HfO2 [Pca21], Ti on Hf's site, charge +1, spin 1/2, about C1 symmetry, nucleus: Hf with 7 O at 2.02 to 2.22 Å, 3.16 Å from the atom with the most spin by HSE06 (remark: a lower, rearranged state exists; the electron may be partly the host's own) → net spin on the atom (in its Voronoi cell) -0.005 electrons, net d spin on the atom (in its PAW sphere) -0.004 electrons
4H-carborundum [P6_3mc], pair made of a Cl-on-C substitution and a B-on-C substitution (Cl(C)–B(C)), 4H polytype, charge +1, spin 1/2, on the hexagonal site of C and the quasi-cubic site of C, about Cs symmetry, nucleus: Si with 3 C at 1.83 to 1.84 Å, 1 Cl at 2.49 Å and 3 Si at 2.61 to 2.62 Å, with the most spin by r2SCAN on HSE06 geometries → net spin on the atom (in its Voronoi cell) 0.338 electrons